Computed values

trigonal In2HfF6 (P-3m1) was studied in r2SCAN+rVV10, where its hole effective mass mh* in the (001) plane equals 0.22 m_e and its mh* along c equals 5.4 m_e. monoclinic Er(SeO3)F (P2_1/c) was studied in DFT (r2SCAN), where its effective mass of holes at 11° to the ab-plane normal equals 1.5 m_e, its hole effective mass along the b axis equals 7.2 m_e and its hole mass 11° off the a-axis equals 9.5 m_e. orthorhombic BaAcAgS3 (Cmcm) was studied in r2SCAN+rVV10, where its hole effective mass along the b axis equals 1.2 m_e, its hole effective mass along the a axis equals 1.2 m_e and its mh* along c equals 2.6 m_e. tetragonal Sr2MnMoO6 (I4/m) was studied in r2SCAN+U, where its hole effective mass mh* in the (001) plane equals 6.0 m_e and its mh* along c equals 0.39 m_e. Within r2SCAN+rVV10, tetragonal AlSb (aluminum antimonide) (P4_2/mnm) is found to have a hole effective mass mh* in the (001) plane of 0.36 m_e and a mh* along c of 0.95 m_e. When AlSb (F-43m) is measured, the hole mass is 0.4 m_e (mean value). Within DFT (r2SCAN), trigonal Li2IrAgH6 (P-3m1) is found to have a hole effective mass mh* in the (001) plane of 1.2 m_e and a mh* along c of 0.68 m_e. Within DFT (r2SCAN), rhombohedral Cd2PaVO6 (R3) is found to have a hole effective mass mh* in the (001) plane of 4.3 m_e and a mh* along c of 2.9 m_e. Within DFT (r2SCAN), monoclinic Sr2GaSbO6 (P2_1/c) is found to have a hole effective mass along the b axis of 1.2 m_e, a hole effective mass along the a axis of 1.5 m_e and an effective mass of holes along c* of 3.4 m_e. Within r2SCAN+rVV10, monoclinic Cs2Li2P2S6 (C2/m) is found to have a hole effective mass along the b axis of 0.80 m_e, a hole effective mass mh* at 2° from [001] of 2.4 m_e and a hole mass 2° off the bc-plane normal of 13 m_e. Within r2SCAN+U, Ag3CoF6 (P21/c) is found to have a hole effective mass along a direction 15° from [101] of 10 m_e, a hole effective mass along a direction 16° from [10−1] of 16 m_e and a hole effective mass along the b axis of 17 m_e. monoclinic RbYCuBr5 (C2/c) was studied in r2SCAN+rVV10, where its hole effective mass along the b axis equals 3.3 m_e, its hole mass 2° off the a-axis equals 5.8 m_e and its effective mass of holes at 2° to the ab-plane normal equals 20 m_e. Within DFT (r2SCAN), rhombohedral Li8NpS6 (R-3) is found to have a hole effective mass mh* in the (001) plane of 9.7 m_e and a mh* along c of 5.9 m_e. orthorhombic BeGaVO4 (Cmcm) was studied in r2SCAN+U, where its hole effective mass along the b axis equals 4.0 m_e, its mh* along c equals 4.1 m_e and its hole effective mass along the a axis equals 11 m_e. hexagonal CeHBr2 (P6_3/mmc) was studied in r2SCAN+rVV10, where its hole effective mass mh* in the (001) plane equals 34 m_e. monoclinic Nd2AlVO6 (P2_1/c) was studied in r2SCAN+U, where its hole mass 3° off the a-axis equals 10 m_e, its hole effective mass along the b axis equals 14 m_e and its effective mass of holes at 3° to the ab-plane normal equals 22 m_e. K2MoOCl5 (I4mm) was studied in r2SCAN+U+rVV10, where its hole effective mass mh* in the (001) plane equals 1.9 m_e and its mh* along c equals 1.1 m_e.